At the DFT-r2SCAN level, CaAu<sub>8</sub>Zn<sub>2</sub> in C2/m shows an average atomic basin volume of calcium from Bader analysis of 11.8 Å³, an average atomic basin volume of gold from Bader analysis of 20.1 Å³ and an average atomic basin volume of zinc from Bader analysis of 11.2 Å³.

According to DFT-r2SCAN, V<sub>3</sub>As<sub>2</sub> in P4/m has an average atomic basin volume of vanadium from Bader analysis of 11.2 Å³ and an average atomic basin volume of arsenic from Bader analysis of 20.9 Å³.

At the DFT-r2SCAN level, WPd6Pt2 in C2/m shows an average atomic basin volume of tungsten from Bader analysis of 13.0 Å³, an average atomic basin volume of palladium from Bader analysis of 14.7 Å³ and an average atomic basin volume of platinum from Bader analysis of 16.8 Å³.

At the DFT-r2SCAN level, NiCoVS4 in Imma shows an average atomic basin volume of nickel from Bader analysis of 12.3 Å³, an average atomic basin volume of cobalt from Bader analysis of 9.4 Å³, an average atomic basin volume of vanadium from Bader analysis of 9.0 Å³ and an average atomic basin volume of sulfur from Bader analysis of 19.4 Å³.

According to DFT-r2SCAN, Ag (silver) in R-3m has an average atomic basin volume of silver from Bader analysis of 17.3 Å³.

At the DFT-r2SCAN level, Cu<sub>6</sub>MgO<sub>8</sub> in Fm-3m shows an average atomic basin volume of copper from Bader analysis of 13.5 Å³, an average atomic basin volume of magnesium from Bader analysis of 4.7 Å³ and an average atomic basin volume of oxygen from Bader analysis of 11.6 Å³.

At the DFT-r2SCAN level, AgGa<sub>5</sub>Bi in P4/mmm shows an average atomic basin volume of silver from Bader analysis of 18.6 Å³, an average atomic basin volume of gallium from Bader analysis of 18.9 Å³ and an average atomic basin volume of bismuth from Bader analysis of 32.3 Å³.

At the DFT-r2SCAN level, MgPdPtAu in Pmmm shows an average atomic basin volume of magnesium from Bader analysis of 5.3 Å³, an average atomic basin volume of palladium from Bader analysis of 17.5 Å³, an average atomic basin volume of platinum from Bader analysis of 20.7 Å³ and an average atomic basin volume of gold from Bader analysis of 19.7 Å³.

According to DFT-r2SCAN, Mn<sub>2</sub>FeIrP<sub>2</sub> in Pmc2<sub>1</sub> has an average atomic basin volume of manganese from Bader analysis of 10.4 Å³, an average atomic basin volume of iron from Bader analysis of 10.5 Å³, an average atomic basin volume of iridium from Bader analysis of 17.3 Å³ and an average atomic basin volume of phosphorus from Bader analysis of 14.3 Å³.

At the DFT-r2SCAN level, ScNi2Cu3 in P6/mmm shows an average atomic basin volume of scandium from Bader analysis of 11.2 Å³, an average atomic basin volume of nickel from Bader analysis of 13.5 Å³ and an average atomic basin volume of copper from Bader analysis of 13.5 Å³.

At the r²SCAN+rVV10 level, C<sub>14</sub>H<sub>11</sub>NO<sub>4</sub>S in P-1 shows an average atomic basin volume of carbon from Bader analysis of 10.2 Å³, an average atomic basin volume of hydrogen from Bader analysis of 6.5 Å³, an average atomic basin volume of oxygen from Bader analysis of 16.9 Å³, an average atomic basin volume of nitrogen from Bader analysis of 16.9 Å³ and an average atomic basin volume of sulfur from Bader analysis of 5.9 Å³.

According to DFT-r2SCAN, TlHgGaF<sub>6</sub> in P312 has an average atomic basin volume of thallium from Bader analysis of 32.0 Å³, an average atomic basin volume of mercury from Bader analysis of 19.6 Å³, an average atomic basin volume of gallium from Bader analysis of 6.5 Å³ and an average atomic basin volume of fluorine from Bader analysis of 15.9 Å³.

According to r²SCAN+rVV10, KTl2NbO4 in Pmn21 has an average atomic basin volume of potassium from Bader analysis of 20.2 Å³, an average atomic basin volume of thallium from Bader analysis of 34.2 Å³, an average atomic basin volume of niobium from Bader analysis of 12.0 Å³ and an average atomic basin volume of oxygen from Bader analysis of 17.9 Å³.

At the r²SCAN+rVV10 level, Fr<sub>5</sub>PaSe<sub>5</sub> in C2/m shows an average atomic basin volume of francium from Bader analysis of 43.3 Å³, an average atomic basin volume of protactinium from Bader analysis of 21.2 Å³ and an average atomic basin volume of selenium from Bader analysis of 41.5 Å³.

According to r²SCAN+rVV10, CuNb4C2S4 in P3m1 has an average atomic basin volume of copper from Bader analysis of 12.4 Å³, an average atomic basin volume of niobium from Bader analysis of 11.6 Å³, an average atomic basin volume of carbon from Bader analysis of 12.0 Å³ and an average atomic basin volume of sulfur from Bader analysis of 21.2 Å³.

At the DFT-r2SCAN level, Hf<sub>4</sub>ZnGa<sub>10</sub>Al in P4mm shows an average atomic basin volume of hafnium from Bader analysis of 15.0 Å³, an average atomic basin volume of zinc from Bader analysis of 15.2 Å³, an average atomic basin volume of gallium from Bader analysis of 17.6 Å³ and an average atomic basin volume of aluminum from Bader analysis of 14.3 Å³.